Simulation summary

Calculations on Zr<sub>2</sub>SnS<sub>2</sub>Se<sub>4</sub> (P3m1) with rVV10 (remark: doubtful: the gap is so narrow that the bands may be inverted) yield an electron effective mass of 0.48 m₀.

Calculations on Zr4Co (Ibam) with MACE-MPA-0 (machine-learned potential) yield a lowest Γ-point phonon frequency excluding acoustic modes (imaginary reported as negative) of 31.41 cm-1.